DFT results

Task: estimate the r2SCAN+rVV10//rev-vdW-DF2 result for the reaction Ru(CH2CHCHCH2)(PhEt)* → Ru(CH2CHCHCH)(PhEt)* + H* on Ru(0001) (PhEt: ethylbenzene) (remark: this method puts whole depositions too far uphill).
Answer: reaction energy for separately adsorbed reactants and products -0.87 eV